We ran r2SCAN on Ag$_2$SnBiTe$_4$ [Imma, no. 74] (Imma-type order, 46% pairs of dissimilar atoms) and found that its ΔE$_f$ is -0.18 eV per atom.
We ran PET-MAD-S 1.6 (machine-learned potential) on TaWMoS$_6$ [Cm, no. 8] (remark: doubtful: it includes the strain energy of another functional's geometry) and found that its ΔE$_f$ is -1.06 eV per atom.
We ran LDA on WOBr$_2$I$_2$ [P$\bar{1}$, no. 2] (P$\bar{1}$-type order, 57% pairs of dissimilar atoms) (remark: doubtful: it includes the strain energy of another functional's geometry) and found that its ΔE$_f$ is -1.24 eV per atom.
When W$_6$Ru$_7$ [R$\bar{3}$m, no. 166] is calculated with HSE06 (remark: doubtful: it includes the strain energy of another functional's geometry), the ΔE$_f$ is 0.20 eV per atom.
We ran HSE06 on VNiSi$_3$ [Cmmm, no. 65] and found that its ΔE$_f$ is -0.26 eV per atom.
We ran r2SCAN-L on HgSiCl$_6$ [R$\bar{3}$, no. 148] and found that its ΔE$_f$ is -0.89 eV per atom.
When ScPb$_2$NbO$_6$ [P4/mmm, no. 123] is calculated with r2SCAN, the ΔE$_f$ is -2.52 eV per atom.
When W$_2$TiMoSe$_8$ [P3m1, no. 156] is calculated with r2SCAN (remark: doubtful: it includes the strain energy of another functional's geometry), the ΔE$_f$ is -0.76 eV per atom.
We ran RPA@r2SCAN on SnC [P6$_3$/mmc, no. 194] and found that its ΔE$_f$ is 1.21 eV per atom.
We ran PBEsol on Ba2Cu2MnO2Se2 [I4/mmm] and found that its ΔE$_f$ is -1.43 eV per atom.
When Na$_2$AlGaSSe$_3$ [P1, no. 1] is calculated with r2SCAN, the ΔE$_f$ is -1.16 eV per atom.
We ran PET-OMat-S (machine-learned potential) on Ni3HgAl2 [P4/mmm] and found that its ΔE$_f$ is -0.38 eV per atom.
We ran r2SCAN on Co$_7$Pd [Imm2, no. 44] and found that its ΔE$_f$ is 0.04 eV per atom.
We ran PBEsol on Fe$_5$Co$_2$Ge [I4/mmm, no. 139] and found that its ΔE$_f$ is -0.03 eV per atom.
When Ta$_2$NbW$_5$ [Cmmm, no. 65] is calculated with PBEsol, the ΔE$_f$ is -0.09 eV per atom.
When Sn$_6$GeSi$_5$ [P3m1, no. 156] is calculated with PET-OMat-S (machine-learned potential), the ΔE$_f$ is 0.15 eV per atom.
We ran HSE06 on CaPt$_2$GaSn [P4/nmm, no. 129] (remark: doubtful: it includes the strain energy of another functional's geometry) and found that its ΔE$_f$ is -0.87 eV per atom.
We ran PBEsol on Sr$_3$Ru$_2$Se$_7$ [I4/mmm, no. 139] and found that its ΔE$_f$ is -0.91 eV per atom.
We ran PBEsol on BaCaY$_4$O$_8$ [F$\bar{4}$3m, no. 216] and found that its ΔE$_f$ is -3.39 eV per atom.
When Hf3Ta2WN6 [P3m1] is calculated with SOGGA, the ΔE$_f$ is -1.40 eV per atom.
When BaLa2Hg4 [Immm] is calculated with SevenNet-l3i5 (machine-learned potential), the ΔE$_f$ is -0.50 eV per atom.
We ran PBEsol on Pb$_2$CdSeTe$_2$ [I4/mmm, no. 139] and found that its ΔE$_f$ is -0.34 eV per atom.
When Cu$_2$HgTiSe$_2$Te$_2$ [C2, no. 5] is calculated with r2SCAN, the ΔE$_f$ is -0.44 eV per atom.
When Ga5Sb3N7As [P3m1] is calculated with HSE06 (remark: doubtful: it includes the strain energy of another functional's geometry), the ΔE$_f$ is 0.18 eV per atom.
We ran vdW-DF2 on Fe$_3$CoNi$_{12}$ [P4/mmm, no. 123] (remark: doubtful: it includes the strain energy of another functional's geometry) and found that its ΔE$_f$ is 0.01 eV per atom.
We ran RPA@r2SCAN on Nb2Ni [I4/mcm] and found that its ΔE$_f$ is -0.16 eV per atom.
We ran HSE06+D3(BJ) on Ti4S5Te3 [Pm] (remark: doubtful: it includes the strain energy of another functional's geometry) and found that its ΔE$_f$ is -1.27 eV per atom.
We ran PBEsol on In$_3$BP$_3$As [Amm2, no. 38] and found that its ΔE$_f$ is 0.07 eV per atom.
When YZnIn [P$\bar{6}$m2, no. 187] is calculated with PBEsol, the ΔE$_f$ is -0.48 eV per atom.
When Mg$_3$HgZnS$_5$ [R3m, no. 160] is calculated with r2SCAN, the ΔE$_f$ is -1.21 eV per atom.
We ran PET-OMAD-S (machine-learned potential) on ordered Sn$_{0.5}$Si$_{0.5}$P [I$\bar{4}$2d, no. 122] and found that its ΔE$_f$ is 0.03 eV per atom.
We ran MACE-MPA-0 (machine-learned potential) on BaMgAuSi$_2$ [I$\bar{4}$m2, no. 119] and found that its ΔE$_f$ is -0.44 eV per atom.